DFT results

Task: estimate the r2SCAN result for cubic Ta (space group Im3̄m, cubic).
Answer: bulk electronic density of states at EF 1.22 states/(eV atom)

Task: estimate the RPBE on rescaled r2SCAN geometries result for cubic Rh (space group Fm3̄m, cubic).
Answer: bulk electronic density of states at EF 1.38 states/(eV atom)